Simulation summary

fluorine-passivated β-Ga₂O₃(010) with 11.6 fluorine atoms per nm², ligand transfer F* + Al(C2H5)3 → C2H5* + AlF(C2H5)2, which hands C2H5 to a top Ga atom (originally bonded to 3 F and 2 O), 1.37 nm² surface cell by r2SCAN+rVV10 (remark: the surface is metastable, as it has a lower form) => C-Ga distance of the newly formed bond in the product 1.94 Å